Within r²SCAN, ordered ZrTiGe0.5Si0.5 [#99] is found to have a formation energy of -0.83 eV per atom.
Within r²SCAN, Y3ScPd12 [#123] is found to have a formation energy of -0.88 eV per atom.
Within r²SCAN, FePd2Pt8 [#12] is found to have a formation energy of -0.14 eV per atom.
Within r²SCAN, CoNiPd [#107] is found to have a formation energy of 0.04 eV per atom.
Sc5Zn [#12] was studied in r²SCAN, where its formation energy equals -0.08 eV per atom.
Within r²SCAN, BaAu2SnGe [#129] is found to have a formation energy of -0.58 eV per atom.
Within r2SCAN+rVV10, Ta3SiTe6 [#62] is found to have a formation energy of -0.45 eV per atom.
Within r2SCAN+rVV10, Ba2Pt4InBi3 [#115] is found to have a formation energy of -0.70 eV per atom.
Ti2CuZn3 [Fmmm] was studied in r²SCAN, where its formation energy equals -0.20 eV per atom.
Y2HfAs3 [#164] was studied in r²SCAN, where its formation energy equals -1.58 eV per atom.
Within r²SCAN, Y2HfCo2 [Immm] is found to have a formation energy of -0.07 eV per atom.
ScZr2Ti3N6 [C2/m] was studied in r²SCAN, where its formation energy equals -1.95 eV per atom.
Sr2Ni16Al [#160] was studied in r²SCAN, where its formation energy equals -0.05 eV per atom.
Within r²SCAN, K2PbNb2O7 [#139] is found to have a formation energy of -2.49 eV per atom.
Within r2SCAN+U, RbMnScF6 [#149] is found to have a formation energy of -3.56 eV per atom.
Within r²SCAN, Sc5Mg2Ag2Zn [#127] is found to have a formation energy of -0.12 eV per atom.
Within r²SCAN, La12Co6Pd [#204] is found to have a formation energy of -0.04 eV per atom.
K3ClF2 [Immm] was studied in r2SCAN+rVV10, where its formation energy equals -2.70 eV per atom.
PrICl2 [P21/m] was studied in r2SCAN+rVV10, where its formation energy equals -2.40 eV per atom.
Ba4SrBi3O12 [#12] was studied in r²SCAN, where its formation energy equals -2.15 eV per atom.
ordered K0.2Na0.8Br [#12] was studied in r2SCAN+rVV10, where its formation energy equals -1.82 eV per atom.
Ti8C3N [#186] was studied in r²SCAN, where its formation energy equals -0.89 eV per atom.
GaSn4 [#12] was studied in r²SCAN, where its formation energy equals 0.23 eV per atom.
Pd2CuSi4 [#166] was studied in r²SCAN, where its formation energy equals -0.14 eV per atom.